europium(II) thiosilicate (Eu₂SiS₄) (P2₁/m, no. 11) / r²SCAN / mean electron mass: 0.63 m_e
kilchoanite (tricalcium disilicate) / HSE06 / theoretical least direct gap: 6.49 eV / theoretical band gap with spin-orbit coupling: 6.42 eV
SrMgInGe2 (I-4m2) / r²SCAN / shear modulus: 20.8 GPa / Young's modulus: 54.8 GPa / Poisson ratio: 0.32 / density: 5.11 g/cm³ / hydrostatic bulk modulus: 50.8 GPa / universal anisotropy index: 1.3
C₁₂H₈CoN₁₀ (C2/m, no. 12) / r²SCAN+rVV10 / mean Bader basin volume (Co): 8.2 Å³ / mean Bader basin volume (C): 10.3 Å³ / mean Bader basin volume (N): 15.8 Å³ / mean Bader basin volume (H): 5.8 Å³